## luzonite-type InGa3P4 in P-43m
LAK results
remark: doubtful: it includes the strain energy of another functional's geometry
ΔE$_{mix}$ vs. F$\bar{4}$3m InP and F$\bar{4}$3m GaP: 28.37 meV/atom